Computed values

- ordered Sn₀.₄Si₀.₂Ge₀.₄ (#1), neutral Vac_{Si} (next to 3 Ge and 1 Sn), cell size N_atoms = 30: TM DOS within ~0.4 eV of EF 0.197 states/eV per atom
- AlCu₇Y₂ (#115): SOGGA11 DOS within ~0.4 eV of EF 0.527 states/eV per atom
- TiWPt2Si4 (P4/mmm), Ta substituting for Ti, 1 in 4: DFT-r2SCAN DOS within ~0.4 eV of EF 0.439 states/eV per atom
- ordered HfIrCoIn₀.₅Al₀.₅ (#115), Ni_{Co}, substituted fraction x = 1/8: DFT-r2SCAN DOS within ~0.4 eV of EF 0.309 states/eV per atom, spin polarization ratio near the Fermi energy 67.09 %, net spin magnetization integrated over the cell 9.005 μB, highest spin moment of any atom 1.480 μB
- W₃TaS₃Se₅ (#6), neutral Vac_{W} (next to 1 S and 5 Se), cell size N_atoms = 24: r2SCAN+rVV10 DOS within ~0.4 eV of EF 0.369 states/eV per atom
- Cu₄Rh (#87), neutral Oᵢ, cell size N_atoms = 30: AM05 DOS within ~0.4 eV of EF 0.649 states/eV per atom
- Rh₅W (#38): BEEF-vdW DOS within ~0.4 eV of EF 1.077 states/eV per atom
- Zr5InPb3 (P63/mcm), Zn substituting for In, 1 in 4: r2SCAN+rVV10 DOS within ~0.4 eV of EF 0.639 states/eV per atom